DFT results

We ran r²SCAN on 10H-ZnS and found that its formation energy is -1.0 eV per atom. Measurements on ZnS (phase not stated) find a formation enthalpy of -48.5 kcal/mol (298 K).

We ran r²SCAN on ordered W0.5Mo0.5O3 (No. 103) (-0.5% equibiaxial strain in (100)) and found that its volume per atom is 13 Å³/atom.

We ran r²SCAN on Hf2ZrSiO8 (No. 119) and found that its hole effective mass (harmonic mean over directions) is 2.742 m₀.

We ran PBE+D3(BJ) on ordered MoSe0.5Te1.5 (No. 156) and found that its calculated smallest valence-to-conduction band gap at the same k-point is 0.920 eV.